First-principles data

ordered Ba0.5Ca0.5ZrO3 (Imm2), (100) surface plane, film thickness 11.7 Å by rigid-ion Morse (force field) -> surface formation energy 1.9 J m⁻²